Simulation summary

compound	case	method	remark	result
substrate-free ZrO2 film with a thickness of 8 cation layers, cut parallel to the (011) plane of the polar Pca21 crystal	polar axis [001], 3 added O (peroxo) per side per 38 Å² cell	r2SCAN on r2SCAN+rVV10 geometries	not checked against measurements; includes the effect of the field from its faces' net charge	surface excess energy per unit area relative to the parent crystal and gaseous O2 at 0 K, averaged over both sides 2.262 J/m²; ΔE vs. bulk m-phase (P21/c) and free O2 at 0 K 717.5 meV per cation
a free-standing (111) film of 2 cation layers cut from monoclinic (P21/c) Hf0.5Zr0.5O2	Hf and Zr in alternate planes, in-plane lattice relaxed, with areas as cut, bare	r2SCAN on r2SCAN+rVV10 geometries	not checked against measurements; the film left that phase as it relaxed, and what it became depends on the search	slab energy in excess of the bulk crystal divided by the total area of both surfaces 0.952 J/m²; total energy relative to the bulk m-phase (P21/c) 727.4 meV per cation; vacuum-level difference ΔE_vac between the two sides (absolute value) 0.00 eV
a free-standing (001) film of 6 cation layers cut from polar orthorhombic (Pca21) HfO2	polar axis c, with 2 NH3 taken up on each face per 26 Å² cell, faces named by its polarization as cut	one-shot HSE06 on r2SCAN+rVV10 orbitals and geometries	not checked against measurements; the film left that phase as it relaxed, and what it became depends on the search	surface excess energy per unit area relative to the parent crystal and gaseous NH3 at 0 K, averaged over both sides 0.584 J/m²; ΔE vs. bulk m-phase (P21/c) and free NH3 at 0 K 231.1 meV per cation